DFT results

At the r2SCAN+U level, cubic Mg3Cr2Si3O12 [Ia-3d] shows a magnetic moment of 0.00 μB per atom.
At the r2SCAN+rVV10 and r2SCAN level, hexagonal zinc indium sulfide [P-3m1] shows a strongest infrared line of 246 cm-1, a strongest infrared line's intensity of 677 km/mol, a total infrared intensity of 2086 km/mol and a highest polar longitudinal frequency of 397 cm-1.
At the r²SCAN level, tetragonal La2Cu2O2SeS [P4mm] shows a highest phonon frequency of 551 cm-1, a highest longitudinal phonon frequency at gamma of 551 cm-1, a mean phonon frequency of 195 cm-1, a Debye temperature of the mean phonon frequency of 374 K, a widest phonon gap of 27 cm-1 and a zero point energy of 36.3 meV/atom.
According to r²SCAN, cubic Ca3Ga2Si3O12 [Ia-3d] has a strongest Raman line of 370 cm-1, a strongest Raman line percent of area of 38, a strongest Raman line efficiency of 30 ×10⁻⁹ per cm per sr, a total Raman efficiency of 77 ×10⁻⁹ per cm per sr and a mean electronic permittivity of 3.22.
At the r2SCAN+U level, monoclinic cobalt metagermanate (CoGeO3) [C2/c] shows a mean phonon frequency (Co) of 206 cm-1, a mean phonon frequency (Ge) of 295 cm-1 and a mean phonon frequency (O) of 476 cm-1.
According to r2SCAN+rVV10, antarcticite (CaCl2·6H2O) has a nearest neighbours (O–H) of 0.97 Å, a nearest neighbours (H–Cl) of 2.21 Å and a nearest neighbours (Ca–O) of 2.44 Å.
According to r2SCAN and r2SCAN+rVV10, monoclinic YAgTeSe [P21] has an electronic permittivity of 8.98, an ionic permittivity of 8.49, a refractive index of 3.00, a birefringence of 0.139, a reflectance below the gap of 0.249 and an electronic polarisability of 18.5 Å³ per formula unit.
At the HSE06 level, tetragonal Sr4GeSe5 [I4] shows an electronic permittivity of 5.63, a refractive index of 2.37, a birefringence of 0.126, a reflectance below the gap of 0.166 and an electronic polarisability of 42.4 Å³ per formula unit.
According to r2SCAN+U, La2ScTiO6 [P21/c] has a rms displacement at 298 K (La, a) of 0.075 Å, a rms displacement at 298 K (La, b) of 0.080 Å, a rms displacement at 298 K (La, c) of 0.077 Å, a rms displacement at 298 K (Sc, a) of 0.062 Å, a rms displacement at 298 K (Sc, b) of 0.067 Å and a rms displacement at 298 K (Sc, c) of 0.064 Å.
According to r²SCAN, orthorhombic AgInZrS4 [Imma] has a vibrational free energy (50 K) of 33 meV/atom, a vibrational free energy (100 K) of 28 meV/atom, a vibrational free energy (200 K) of 8 meV/atom, a vibrational free energy (298 K) of -22 meV/atom, a vibrational free energy (600 K) of -158 meV/atom and a vibrational free energy (1000 K) of -398 meV/atom.
At the HSE06 with spin–orbit coupling level, electrons as charge carriers in monoclinic InSb2Se [C2/m] shows a highest power factor over relaxation time (with a coefficient of at least 100 microvolt per K, 300 K) of 3.3 ×10¹⁰ W/(m K² s).
According to r²SCAN, tetragonal Ag2CdO4 [I41/a] has an isochoric specific heat at 298 K of 0.355 J/(g K).